Formula  Space group  System  Theory  Remark  Result
diamond cubic Si  Fd-3m  interstitial Os, charge +1, spin 1/2, about D2d symmetry, nucleus: Os with 10 Si at 2.45 to 2.75 Å, part of the defect and with the most spin  r2SCAN on HSE06 geometries  transition-metal guests' couplings missed their lab check; sensitive to the k-mesh; the orbital term is left out, and may be large; the isotropic part lacks core polarization; in a test radical the isotropic part was over 25% off the all-electron value  dipolar hyperfine coupling constant T of ¹⁸⁹Os (A$_∥$ = A$_{iso}$ + 2T) 28.6 MHz
an isolated pair of neutral Zn and Pb atoms  -  lowest electronic state found, positive if the Pb end is positive  scalar-relativistic r2SCAN  -  dipole moment at a separation of 2.4 Å -1.01 D
Sn5 cluster on Mo(110)  -  best structure from the search, no reaction with the substrate  PBEsol  the same calculation in r2SCAN+rVV10 missed its lab check  per-atom dissociation energy of the supported cluster into isolated adatoms 0.12 eV; dissociation energy for loss of one atom as an isolated adatom 0.03 eV; binding energy relative to separate adsorbed clusters of 3 and 2 atoms (positive if bound) -0.02 eV
bare NiSi(010), in the setting Pnma, whose b is the shortest axis  -  C atom (in CH3; bonded to 3 H, and to Si of the surface) of reacted AlMe3 (split into C2H6Al (on Ni and Si) and CH3 (on Si)), coverage 0.89 per nm²  PBEsol ΔSCF on r2SCAN+rVV10 geometries  not checked against measurements; the thin slab distorts; the surface is metastable, as it has a lower form; other products may be lower  C 1s binding energy shift relative to C bonded to 3 H and Al in gas-phase trimethylaluminum, with the work function of the adsorbate-free surface added -1.21 eV
clean α-Al$_2$O$_3$(0001)  -  F atom (bonded to C; one of 2 alike) of intact adsorbed CF3COOH, at a coverage of 0.73/nm²  PBEsol ΔSCF on r2SCAN+rVV10 geometries  not checked against measurements; at best metastable, as a reacted form is lower; a bond of the surface opens  F 1s core-level shift with respect to C-bound F in gaseous CF$_3$COOH -0.84 eV
gas-phase dissociative electron attachment e⁻ + SH(NEtMe) → S(NEtMe)⁻ + H  -  -  r2SCAN-D4//ωB97X-D3(BJ)  not checked against measurements  minimum energy thermochemically required for the reaction at 0 K 1.66 eV
vacuum-separated HfO$_2$ (101) slab containing 6 cation planes and constructed from the tetragonal structure (space group P42/nmc)  -  hkl for a 3.6 × 3.6 × 5.2 Å cell, adsorbate-free, 2 Hf → Y substitution + 1 O vacancy per 45 Å² cell, Y in cation layer 2 (surface = 1)  LDA on r2SCAN+rVV10 geometries  not checked against measurements; the doped film is only metastable  dopant formation energy with bixbyite Y$_2$O$_3$ as source and monoclinic HfO$_2$ as sink -0.692 eV per Y; doping-induced shift of the dopant-side vacuum level relative to the far-side vacuum level -1.04 eV
the aqueous conversion of [Sc(HPO4)(H2O)5]⁺ (pentagonal bipyramidal, singlet, ligand bound by 2 phosphoryl O, protonated at phosphoryl O) to [Sc(H2PO4)(OH)(H2O)5]⁺ (capped trigonal prismatic, singlet, ligand bound by 1 phosphoryl O, protonated at phosphoryl O ×2)  -  balanced by liquid water; ligand, in any protonation state: phosphate  LC-ωPBE-D3(BJ)/SMD//B3LYP-D4 with no outer waters  not checked against measurements  standard Gibbs energy change at 25 °C 18.8 kJ/mol
tetragonal ZrAl$_3$  I4/mmm  Co$_\text{Al}$, Al 4c site, D0_23 structure  RPBE + defect scattering theory  not checked against measurements; the functionals differ widely  Tr(Δρ$_0$)/(3c) (c → 0) 33.3 μΩ cm per at.%
lone ruthenium atom on a free-standing one-layer 1T-PtS$_2$ membrane with two S vacancies, one in each face and as near each other as possible  -  as-landed position, N$_{sheet}$ = 46 with PBC  HSE06+rVV10 on r2SCAN+rVV10 geometries  -  HOMO energy referenced to vacuum at the atom-bearing face -6.13 eV; LUMO energy referenced to vacuum at the atom-bearing face -4.69 eV
Mg/h-BN free-standing monolayer with a pentagon-heptagon grain boundary, tilt angle 21.8°, homoelemental B-B bonds (one Mg atom)  -  -  HSE06+rVV10 on r2SCAN+rVV10 geometries  the same calculation in r2SCAN+rVV10 missed its lab check  binding energy at the most stable site, relative to the free atom (positive = bound) 0.23 eV; saddle-point energy for permeation relative to the free atom 4.63 eV; energy of the most strongly bound site measured from the adatom state on the pristine sheet -0.07 eV; energy relative to an adatom on the pristine sheet at the transition state for passing through 4.80 eV
isolated H$_2$ molecule on a freestanding monolayer of hexagonal BN with a four-atom nanopore (one nitrogen atom and its three neighbors missing) whose 6 rim atoms are replaced by oxygen  -  saddle-point configuration for penetration  r2SCAN+rVV10  -  theoretical Γ-point band gap (68-atom sheet supercell) 5.38 eV
α-cristobalite SiO$_2$(101) slab terminated by 4.9 single Si–OH groups per nm² of surface  -  etch step (*O)3HfF + HCl(g) → (*O)2HfClF···*OH (HCl adding across the Hf-O back bond; Hf in place of the reacting Si atom), 1.63 nm² surface cell  r2SCAN+rVV10  this method missed its lab check on barriers  transition-state energy minus the sum of the isolated reactant energies -0.28 eV; E$_a$,rev 0.48 eV
α-AlF3  R-3c  Ni on Al's site  r2SCAN  -  net atomic charge of Ni from Bader analysis, defect charge state +1 1.93 e; net atomic charge of Ni from Bader analysis, defect charge state -1 1.52 e
amorphous form of Ga$_2$O$_3$  -  Ga atom (bonded to 6 O; to 5 O without the defect; 3.80 Å from the defect) at an O vacancy (charge 0; the missing O was bonded to 3 Ga; nearest metals Ga at 1.7 Å, Ga at 1.9 Å, Ga at 3.1 Å, Ga at 3.2 Å and Ga at 3.7 Å)  r2SCAN  such values missed their lab check; a learned potential made the glass; includes a lasting rearrangement of the glass  C_Q(⁷¹Ga) 13.3 MHz; asymmetry parameter of the nuclear quadrupole interaction 0.08
Be-doped wurtzite Zn$_{0.67}$Mg$_{0.33}$O with Be on 8.33% of cation sites  -  fully relaxed, one Zn$_{28}$Mg$_{16}$Be$_4$O$_{48}$ SQS, uniform switching through the layered hexagonal (P6_3/mmc) structure  PBEsol  the same calculation in r2SCAN+rVV10 missed its lab check; real films switch at far lower fields  intrinsic E$_c$ from the steepest slope of the path (forward) 14.3 MV/cm; backward intrinsic coercive field (maximum-slope estimate from the switching path) 15.0 MV/cm
O-deficient, Ca-doped monoclinic ZrO$_2$ (P21/c), 6.25% of cation sites holding Ca and 3.12% of O sites empty for charge neutrality  -  polar-phase (001) in-plane lattice, ε$_∥$ = -2%, this phase in its lowest-energy epitaxial orientation, single quasirandom Zr$_{30}$Ca$_2$O$_{62}$ supercell  r2SCAN  not checked against measurements  smallest of the three pseudocubic lattice parameters 4.999 angstrom; second-longest pseudocubic lattice parameter 5.134 angstrom; length of the longest pseudocubic cell edge 5.452 angstrom
gas-phase reaction Ru(EtCp)(dmpd) + HF → Ru(EtCp)F + Hdmpd  -  dmpd: 2,4-dimethylpentadienyl  CCSD(T)//PBE0-D3(BJ)  not checked against measurements; the saddle lies below the separated products; the barrier from the reactants' complex may be much higher  H$_{TS}$ − ΣH(separated reactants) at 298 K, one step 90.1 kJ/mol
V_O defect in amorphous In-Ga-Zn oxide, In/Ga/Zn = 2/1/1  -  realization no. 2 of the 171-atom cell  r2SCAN  a learned potential made the glass; not checked against measurements  mean energy over all O sites relative to the most stable form found, charge +2, each only locally relaxed 1.46 eV; standard deviation of the energy among all O sites at charge state +2 after local relaxation only 0.73 eV
cubic TiN  Fm$\bar{3}$m  B substituting for N at the unstable stacking fault for 1/2[1$\bar{1}$0] slip on (110)  PBEsol on r2SCAN geometries  not checked against measurements  E$_{seg}$ at the site nearest the fault plane, negative for binding 0.623 eV; E$_{seg}$ at the most stable site near the fault, negative for binding -0.049 eV
gaseous HfF4(PMe3)  -  name: tetrafluoro(trimethylphosphine)hafnium  PBE0-D3(BJ)//ωB97X-D3(BJ)  not checked against measurements; the ion is at best metastable  first VDE of the corresponding monoanion 0.84 eV
dissociation of gaseous AlF$_2$I⁺ into AlF$_2$ and I⁺  -  -  ωB97M-V//ωB97X-D3(BJ)  not checked against measurements  ΔE of dissociation at 0 K 3.67 eV
β-Si3N4(0001) with 6.0 F and 6.0 NH per nm², after adsorbing 0.7 HF per nm²  -  removal of one surface atom as SiF4(g), 1.50 nm² cell  HSE06//r2SCAN+rVV10  not checked against measurements; an upper bound  ΔE$_{rem}$ (minimum over sites found, any ligands supplied by the surface) 5.28 eV
asymmetric 35.4° grain boundary (1 -4 1)/(-11 -4 5) (Σ27) in CsCl-type OsAl  -  -  PBEsol  not checked against measurements  excess energy of the grain boundary per unit area 1.71 J/m^2